Computed values

Ba-doped m-HfO2 (P21/c), 6.25 cat% Ba, with 3.12% compensating O vacancies, film constrained in plane to the (111) net of the polar phase, biaxially strained by +2%, own lowest-energy orientation, alloy modeled by one Hf30Ba2O62 SQS
functional: DFT (PBEsol)
remark: not checked against measurements; the monoclinic phase is strongly distorted
min(a_pc, b_pc, c_pc): 5.100 angstrom
b_pc (a_pc ≤ b_pc ≤ c_pc): 5.209 angstrom
longest pseudocubic lattice parameter: 5.433 angstrom

antipolar orthorhombic (Pbca) Hf0.5Zr0.5O2 with Ca on 6.25% of the cation sites and Ta on 12.5% of the cation sites, stress-free, one quasi-random Hf13Zr13Ta4Ca2O64 cell
functional: DFT (r2SCAN)
remark: not checked against measurements
min(a_pc, b_pc, c_pc): 5.023 angstrom
b_pc (a_pc ≤ b_pc ≤ c_pc): 5.083 angstrom
longest pseudocubic lattice parameter: 5.248 angstrom

antipolar orthorhombic (Pbca) ZrO2 with Ba on 3.12% of the cation sites and W on 3.12% of the cation sites, stress-free, one quasi-random Zr30BaWO64 cell
functional: DFT-LDA
remark: not checked against measurements
min(a_pc, b_pc, c_pc): 5.005 angstrom
b_pc (a_pc ≤ b_pc ≤ c_pc): 5.048 angstrom
longest pseudocubic lattice parameter: 5.224 angstrom

tetragonal (P42/nmc) HfO2 with La on 6.25% of the cation sites and compensating vacancies on 1.56% of the O sites, clamped to the polar phase's (001) plane at 0% biaxial strain, in its own lowest orientation, one quasi-random Hf30La2O63 cell
functional: DFT-LDA
remark: not checked against measurements; the tetragonal cell is distorted, and is tetragonal only on average
min(a_pc, b_pc, c_pc): 5.003 angstrom
b_pc (a_pc ≤ b_pc ≤ c_pc): 5.082 angstrom
longest pseudocubic lattice parameter: 5.211 angstrom

antipolar Pbca-Hf0.5Zr0.5O2 with 6.25% of the host cations replaced by strontium and 12.5% by tantalum, stress-free, Hf13Zr13Ta4Sr2O64 SQS supercell, one configuration
functional: DFT-LDA
remark: not checked against measurements
min(a_pc, b_pc, c_pc): 4.982 angstrom
b_pc (a_pc ≤ b_pc ≤ c_pc): 5.030 angstrom
longest pseudocubic lattice parameter: 5.208 angstrom

Ga-doped, O-deficient tetragonal Hf0.25Zr0.75O2 (P42/nmc) with Ga on 6.25% of cation sites and compensating vacancies on 1.56% of O sites, stress-free, Zr23Hf7Ga2O63 SQS supercell, one configuration
functional: DFT (r2SCAN)
remark: not checked against measurements
min(a_pc, b_pc, c_pc): 5.074 angstrom
b_pc (a_pc ≤ b_pc ≤ c_pc): 5.074 angstrom
longest pseudocubic lattice parameter: 5.214 angstrom

La/H co-doped ZrO2 (antipolar o-phase, Pbca, 3.12% La on cation sites, 1.56% H on anion sites), stress-free, Zr31LaO63H SQS supercell, one configuration
functional: DFT-LDA
remark: not checked against measurements
min(a_pc, b_pc, c_pc): 5.004 angstrom
b_pc (a_pc ≤ b_pc ≤ c_pc): 5.049 angstrom
longest pseudocubic lattice parameter: 5.219 angstrom

La/Mo co-doped tetragonal Hf0.5Zr0.5O2 (P42/nmc) with 12.5% La and 6.25% Mo on the cation sites, stress-free, Hf13Zr13La4Mo2O64 SQS supercell, one configuration
functional: r2SCAN+rVV10
remark: not checked against measurements; the tetragonal cell is distorted, and is tetragonal only on average
min(a_pc, b_pc, c_pc): 5.146 angstrom
b_pc (a_pc ≤ b_pc ≤ c_pc): 5.152 angstrom
longest pseudocubic lattice parameter: 5.314 angstrom

Er-doped antipolar orthorhombic Pbca HfO2 with 6.25% Er on the cation sites and 1.56% charge-compensating O vacancies on the O sites, film constrained in plane to the (001) net of the polar phase, biaxially strained by -2%, own lowest-energy orientation, alloy modeled by one Hf30Er2O63 SQS
functional: DFT (r2SCAN)
remark: not checked against measurements
min(a_pc, b_pc, c_pc): 4.943 angstrom
b_pc (a_pc ≤ b_pc ≤ c_pc): 5.155 angstrom
longest pseudocubic lattice parameter: 5.259 angstrom

tetragonal (P42/nmc) Hf0.5Zr0.5O2 with S on 1.56% of the anion sites, stress-free, one quasi-random Hf16Zr16O63S cell
functional: DFT (PBEsol)
remark: not checked against measurements; the tetragonal cell is distorted, and is tetragonal only on average; the atoms moved further after the cell was relaxed, which leaves some stress
min(a_pc, b_pc, c_pc): 5.086 angstrom
b_pc (a_pc ≤ b_pc ≤ c_pc): 5.090 angstrom
longest pseudocubic lattice parameter: 5.224 angstrom

vacancy-compensated HfO2:Y (space group P42/nmc, 12.5 at.% Y on a cation basis, 3.12% of O sites empty, dopants successively filling neighboring cation planes ⊥ b of the polar phase), Hf28Y4O62 periodic cell, no epitaxial constraint, relaxed lattice
functional: DFT-LDA
remark: the tetragonal cell is distorted, and is tetragonal only on average
min(a_pc, b_pc, c_pc): 5.058 angstrom
b_pc (a_pc ≤ b_pc ≤ c_pc): 5.065 angstrom
longest pseudocubic lattice parameter: 5.080 angstrom

Y-doped antipolar orthorhombic Pbca HfO2 with 6.25% Y on the cation sites and 1.56% charge-compensating O vacancies on the O sites, film constrained in plane to the (001) net of the polar phase, biaxially strained by -2%, own lowest-energy orientation, alloy modeled by one Hf30Y2O63 SQS
functional: DFT (PBEsol)
remark: not checked against measurements
min(a_pc, b_pc, c_pc): 4.932 angstrom
b_pc (a_pc ≤ b_pc ≤ c_pc): 5.136 angstrom
longest pseudocubic lattice parameter: 5.247 angstrom

monoclinic (P21/c) Hf0.5Zr0.5O2 with Zn on 3.12% of the cation sites and compensating vacancies on 1.56% of the O sites, clamped to the polar phase's (111) plane at +2% biaxial strain, in its own lowest orientation, one quasi-random Zr16Hf15ZnO63 cell
functional: DFT (PBEsol)
remark: not checked against measurements
min(a_pc, b_pc, c_pc): 4.951 angstrom
b_pc (a_pc ≤ b_pc ≤ c_pc): 5.107 angstrom
longest pseudocubic lattice parameter: 5.315 angstrom

monoclinic (P21/c) Hf0.75Zr0.25O2 with Mg on 6.25% of the cation sites and compensating vacancies on 3.12% of the O sites, stress-free, one quasi-random Hf23Zr7Mg2O62 cell
functional: hybrid DFT (HSE06)
remark: not checked against measurements
min(a_pc, b_pc, c_pc): 5.135 angstrom
b_pc (a_pc ≤ b_pc ≤ c_pc): 5.155 angstrom
longest pseudocubic lattice parameter: 5.297 angstrom

non-polar orthorhombic (Pbcn) HfO2 with Ba on 3.12% of the cation sites and Ta on 6.25% of the cation sites, stress-free, one quasi-random Hf29Ta2BaO64 cell
functional: r2SCAN+rVV10
remark: not checked against measurements
min(a_pc, b_pc, c_pc): 4.917 angstrom
b_pc (a_pc ≤ b_pc ≤ c_pc): 5.207 angstrom
longest pseudocubic lattice parameter: 5.706 angstrom

polar orthorhombic (Pca21) Hf0.5Zr0.5O2 with Y on 12.5% of the cation sites and compensating vacancies on 3.12% of the O sites, clamped to the polar phase's (001) plane at 0% biaxial strain, in its own lowest orientation, one quasi-random Hf14Zr14Y4O62 cell
functional: DFT (PBEsol)
remark: not checked against measurements
min(a_pc, b_pc, c_pc): 5.073 angstrom
b_pc (a_pc ≤ b_pc ≤ c_pc): 5.119 angstrom
longest pseudocubic lattice parameter: 5.245 angstrom